Calculated properties

With r2SCAN+rVV10, we obtain for the reaction [C2H3O2]* + Hf(MeCp)2Me2 → Me* + [C2H3O2]Hf(MeCp)2Me* (Hf(MeCp)2Me2 = dimethylbis(methylcyclopentadienyl)hafnium) at a full inhibitor layer of acetic acid (bound by AcOH + OH* → C2H3O2* + H2O; 6.7 per nm²), less one molecule per cell, on amorphous HfO2 with 6.7 OH/nm² (slab cell with a surface area of 1.19 nm²) (remark: one patch of a glass that a learned potential made) an interatomic distance between the reacting hafnium and oxygen atoms at the transition state of 2.30 Å, a shorter of the two C-Hf distances involved in the reaction at the transition state of 2.55 Å and a larger reactive C-Hf separation at the transition state of 2.68 Å.
Calculations on a substrate-free ZrO2 film 6 cation layers thick, cut parallel to the (001) plane of the monoclinic P21/c crystal (2 HCl adsorbed on each surface per 27 Å² cell) with one-shot HSE06 on r2SCAN+rVV10 orbitals and geometries (remark: not checked against measurements; sensitive to the arrangement of H) yield an ionization energy shift with respect to the bare film (referenced to the bulk band edge, average of both faces) of 1.38 eV.
With PBE0-D3(BJ), we obtain for gaseous Co(CO)2(NO)(py) (py: pyridine) a magnitude of the dipole moment of 6.50 D, an energy of the highest-lying occupied molecular orbital of -5.79 eV, a theoretical E_gap (HOMO-LUMO) of 3.96 eV, a zero-point vibrational energy of 301.4 kJ/mol, a S°_298 of 481 J/(mol K) and a harmonic wavenumber of the strongest infrared band of 2087 cm^-1.
Calculations on the 18 Zn atoms in amorphous mixed oxide of indium, gallium and zinc in the atomic proportions 1:2:1 (pristine, quenched model 2) with LAK on r2SCAN geometries (remark: such values missed their lab check; a learned potential made the glass) yield a ⁶⁷Zn C_Q magnitude averaged over all sites of 22.0 MHz, a site-averaged magnitude of the ⁶⁷Zn NMR quadrupolar coupling C_Q (11 sites with 4 O in the first coordination shell) of 20.3 MHz and a site-averaged magnitude of the ⁶⁷Zn NMR quadrupolar coupling C_Q (7 sites with 5 O in the first coordination shell) of 24.7 MHz.
Calculations on an O atom (bonded to 1 Ga and 2 Zn; 3.68 Å from the defect) at interstitial H (charge -1; as H on metal; nearest metals Ga at 1.7 Å, Zn at 1.8 Å, Zn at 2.6 Å, In at 3.0 Å and Ga at 3.1 Å) in amorphous InGaZnO4 (cooled at 270 K/ps) with r²SCAN (remark: not checked against measurements; a learned potential made the glass; usually not the lowest form at this charge; without the cell's charged background, about 0.2 eV higher per unit of positive charge; with the core hole its sign may differ) yield an initial-state O 1s core-level shift (CLS) from the mean O binding energy in the defect-free film of -0.44 eV and an initial-state O 1s core-level binding energy shift relative to the same atom in the defect-free structure of -0.04 eV.
Calculations on an O atom (neighbours Ga at 1.80 Å (which has 3 O), In at 2.20 Å (6 O), In at 2.22 Å (6 O); 2.91 Å from the defect) at an O vacancy (charge +1; the missing O was bonded to 1 In and 2 Ga; nearest metals Ga at 1.7 Å, In at 2.1 Å, Ga at 2.4 Å, Ga at 2.7 Å and Ga at 3.5 Å) in a-InGaO (In:Ga = 3:1) with HSE06 on r2SCAN geometries (remark: a learned potential made the glass; this form is never the stable one in HSE06) yield a l = 0 component of the spin population in the atom's PAW augmentation sphere of 0.006 electrons and a p-electron spin moment of the atom within its PAW sphere of 0.103 electrons.
Calculations on the reaction AsHC(CH3)3* → AsH2* + CH2C(CH3)2(g) (β-hydride elimination; the group's β H atom goes to the As atom that bore the alkyl) at the two atoms of one dimer (Ge-AsHC(CH3)3 and Ge-H) on otherwise H-terminated Si(001)-(2×1) with a top layer of Ge (lateral cell area of 2.36 nm²) with ωB97M-V//r2SCAN+rVV10 (remark: not checked against measurements) yield a reaction energy to the separated products of 1.17 eV, a pre-desorption reaction energy (to adsorbed products) of 0.95 eV and an energy needed to release the adsorbed product into the gas phase of 0.22 eV.
With B3LYP-D4/C-PCM, we obtain for the first intermediate in the aqueous cleavage of the Mo-O bond of MoO2(OH)-OMoO2OH (a cluster model of MoO3) by two HF (3 further explicit waters, etchant at 1 mol/L, its parts already together, a path on which the metal first binds the new group; at this point: with the bond whole and a new group other than water on the metal) a distance between the central Mo and the leaving O of 1.918 Å, a length of the new Mo-F bond of 1.925 Å and a bond angle between the newly attached and departing groups of 152 °.
With RPBE//rev-vdW-DF2, we obtain for SiCl3N(CH3)2(ads) → SiCl2N(CH3)2(ads) + Cl(ads) on Si-terminated C54-phase TiSi2(111) (remark: not checked against measurements) a reaction energy at infinite separation of the adsorbed species of -0.46 eV.
Calculations on methoxo(methyl)bis(methylcyclopentadienyl)hafnium adsorbed on a full inhibitor layer of aniline (bound by aniline → C6H6N* + ½ H2; 5.4 per nm²), less one molecule per cell, on clean Cu(111) surface (1.48 nm² supercell, gas pressure 10 Pa) with transition-state theory on optB88-vdW//r2SCAN+rVV10 (remark: not checked against measurements; with estimated vibrations) yield a log₁₀ of the equilibrium fractional surface coverage of the undissociated molecule at 250 °C, reactions excluded of -7.7.
With optB88-vdW//r2SCAN+rVV10, we obtain for the reaction Ru(C5H5)* + H2 → RuH* + CpH on TiN(111), with a full layer of O in the places of the next N, and H on one O in three, carrying the product of O-H* + RuCp2 → O-Ru(C5H5)* + CpH (slab cell with a surface area of 0.93 nm²) (remark: not checked against measurements) a reaction energy between isolated reactants and isolated products of 3.00 eV and an energy of the separated products relative to the separated reactants, with surface annealing of 2.55 eV.
Calculations on Cl on C's site in 4H-SiC in P63mc (4H polytype, charge +2, spin 1/2, on the hexagonal site of C, about Cs symmetry, nucleus: C with 4 Si at 1.83 to 1.90 Å, 1.83 Å from the atom with the most spin, mean of 2 alike) with r2SCAN on HSE06 geometries (remark: in a test radical the isotropic part was over 25% off the all-electron value) yield an isotropic HFCC for ¹³C of 18.7 MHz and an axial component b of the carbon-13 hyperfine tensor (A∥ = a + 2b) of 2.40 MHz.